DFT results

Calculations on Cs3CdI5 in Pnma with r²SCAN+rVV10 yield a conduction-band effective mass along b of 0.39 m_e, an electron effective mass along [001] of 0.61 m_e and an electron effective mass along the a axis of 0.66 m_e.
With r²SCAN+rVV10, we obtain for K3TlIn2Cl6 in C2/m a conduction-band effective mass along b of 0.45 m_e, a m$_{e}$* at 23° from [101] of 0.46 m_e and a m$_{e}$* at 19° from [10$\bar{1}$] of 0.66 m_e.